[ωB97M-V/C-PCM//B3LYP-D4] hydrolytic cleavage of the Si-Si bond of SiH2(OH)-SiF3 in liquid water (cluster model for Si), associative reaction in pure water with 3 more waters included explicitly (remark: this method missed its lab check; in ωB97M-V/SMD it lies below a neighboring minimum, so is no barrier from that side): Gibbs energy of the second transition state relative to the separated reactants (H transfer, 25 °C) = 48.0 kJ/mol, Gibbs energy of the third transition state relative to the separated reactants (Si-Si breaks, 25 °C) = 57.6 kJ/mol, Gibbs energy of the fourth transition state relative to the separated reactants (2 H transfers, 25 °C) = 29.8 kJ/mol
[HSE06-D3(BJ)//r²SCAN+rVV10] dried amorphous SiO2 surface exposing strained Si sites (free OH density 1.4 nm⁻²), reaction [C6H5N]H* + MoCl5 → [C6H5N]MoCl4* + HCl at a full inhibitor layer of aniline (bound by aniline → C6H6N* + H*; 1.4 per nm²), surface cell area 1.45 nm² (remark: not checked against measurements; one patch of a glass that a learned potential made; the slab has a lower form): reaction energy (from the separated reactants to the adsorbed products) = -0.54 eV, reaction energy (from the separated reactants to the separated products) = -0.12 eV
[ωB97M-V//PBE0-D3(BJ)] the gas-phase reaction Ti(NMe2)3(OiPr) → TiH(NMe2)3 + Me2CO (remark: not checked against measurements): reaction enthalpy at 298 K = 205.6 kJ/mol, Gibbs energy of reaction at 298 K and 1 bar = 155 kJ/mol, Gibbs energy of reaction at 500 K and 1 bar = 118 kJ/mol, Gibbs energy of reaction at 700 K and 1 bar = 81 kJ/mol
[GGA-PBEsol] Si substituting for Rh at the Σ5 (310)[001] symmetric tilt grain boundary in CsCl-type RhAl, one solute atom per 0.84 nm² (remark: not checked against measurements): Rice-Wang change in the work of separation per solute atom (negative if embrittling) (solute at its most stable site on either fracture surface) = -1.06 eV
[r²SCAN+rVV10] hydroxylated monoclinic HfO2(-111), with 2.3 terminal OH and 2.3 bridging OH per nm², gain peak (mostly the O-H stretch of weakly hydrogen-bonded OH bonded to two Hf) in the infrared difference spectrum (after less before, reacting groups only, field normal to the surface, 20 cm-1 line width) of the step OH* + aniline → NHPh* + H2O, 1.3 nm² cell (remark: such values missed their lab check in r2SCAN+rVV10; the product may have lower forms): harmonic wavenumber = 3588 cm-1
[HISS] an N dangling bond (backed by three Ga) near the interface of Si3N4 on the polar faces of GaN, 0.8 Å into the GaN from interface 2, the N face, (000-1), of GaN against Si3N4, total charge 0, reaction: N• + H2 → N-H + H (remark: one path at one site in one model; the released atom ends up bonded, not free; not checked against measurements): energy of the transition state relative to the neutral dangling bond alone and H2 in the gas = 0.45 eV, reaction energy from separated reactants to separated products = -0.36 eV
[PBEsol + non-self-consistent spin-orbit coupling on rescaled r²SCAN geometries] Ru in P63/mmc, free-standing (0001) slab, 1.49 nm thick,, [1-100] transport, 7 ML slab, 300 K (remark: not checked against measurements): ballistic conductance per width = 30.5 G₀/nm, ballistic conductance per cross-sectional area = 1.59 ×10¹⁵ S/m², ratio to the bulk's ballistic conductance per area = 1.13, ratio to the bulk's conductivity (at the same constant relaxation time) = 0.915
[RPBE//rev-vdW-DF2] conversion of surface-bound cyclo[CCH2CH2CH(O)CHCH2CH2CH] to cyclo[CCH(O)CH2CH2CCHCH2CH2] by O adatoms, with OH* as co-product, on Rh(211) (remark: not checked against measurements): reaction energy (each species adsorbed separately) = 0.17 eV
[ωB97X-D3(BJ)] gaseous styrene⁺, doublet, cation of: styrene: zero-point energy = 3.654 eV
[r2SCAN meta-GGA] amorphous multicomponent oxide with In, Ga and Zn cations in a mole ratio of 4:2:3, Zn atom (bonded to 5 O; 2.59 Å from the defect) at an O vacancy holding one H (charge -1; as H on metal; the missing O was bonded to 3 In and 1 Zn; nearest metals In at 1.9 Å, In at 2.2 Å, In at 2.2 Å, In at 2.4 Å and Zn at 2.9 Å) (remark: not checked against measurements; a learned potential made the glass; it may ionize in a larger cell; metals trap two of the electrons, and in HSE06 such forms are almost never as stable as charge +1; without the cell's charged background, about 0.2 eV higher per unit of positive charge; with the core hole its sign may differ): initial-state Zn 1s binding-energy shift (relative to its element's mean in the defect-free film) = -0.36 eV, initial-state Zn 1s binding-energy shift (relative to the same atom without the defect) = -0.06 eV
[transition-state theory on ωB97M-V//PBE0-D3(BJ)] gas-phase reaction IrCp(CO)2 + NH3 → Ir(NH2)(CO)2 + CpH (remark: not checked against measurements; the saddle lies below the separated products; the barrier from the reactants' complex may be much higher): log10 of the rate per molecule in s⁻¹ under 100 Pa of the co-reactant (200 °C) = -12.5, log10 of the rate per molecule in s⁻¹ under 100 Pa of the co-reactant (300 °C) = -9.9, log10 of the rate per molecule in s⁻¹ under 100 Pa of the co-reactant (400 °C) = -8.1
[HSE06 hybrid DFT] substitutional fluorine impurity (F_O) in low-density (5.24 g cm⁻³) amorphous InGaZnO4, mean for 3 sites with 1 indium and 2 zinc next to the defect anion, Fermi level at the bottom of the conduction band, ½F2 and ½O2 as references (remark: a learned potential made the glass; not checked against measurements; some of its traps are shallow in r2SCAN, and may ionise in a larger cell): formation energy (charge -1) = 0.11 eV